With DFT-r2SCAN, we obtain for Mn in dilute solid solution in Ru2SrP2 (I4/mmm, #139) (remark: it replaces Ru) a solution energy at the solubility limit of 0.75 eV, a volume change of the host lattice of -2.1 Å³ per solute atom and a magnetic moment m of the solute of 2.6 Bohr magnetons.

With DFT-r2SCAN, we obtain for a dilute Mg solute in AlTi3N4 (Pm-3m) (remark: it replaces Al) a solution energy at the solubility limit of -2.13 eV and a volume change of the host lattice of 2.0 Å³ per solute atom.

Calculations on S in dilute solid solution in kagome iron monostannide (P6/mmm, #191) with DFT-r2SCAN (remark: it replaces Sn) yield a solution energy at the solubility limit of 0.73 eV, a volume change of the host lattice of -5.0 Å³ per solute atom and a magnetic moment m of the solute of 0.2 Bohr magnetons.

Calculations on Sb in dilute solid solution in AuThSi (P-6m2, #187) with DFT-r2SCAN (remark: it replaces Si) yield a solution energy at the solubility limit of 0.40 eV and a volume change of the host lattice of 10.7 Å³ per solute atom.